Within DFT-PBEsol, Ti3ZnIn2 (space group P4/mmm) is found to have a bulk modulus B0 of 113 GPa.

MnPtNi2 (space group P4/mmm) was studied in DFT (LDA), where its bulk modulus B0 equals 243 GPa.

Within rVV10, TaF4 (space group I4/mmm) is found to have a bulk modulus B0 of 54 GPa.

C6H2I2N2O (space group P212121) was studied in rVV10, where its bulk modulus B0 equals 12 GPa.